DFT results

When ordered YSc<sub>0.5</sub>Ga<sub>0.5</sub>N<sub>2</sub> (C2/m) is calculated with MACE-MPA-0+D3(BJ) (machine-learned potential), the lowest optical phonon at the zone centre (negative if imaginary) is 39.52 cm⁻¹.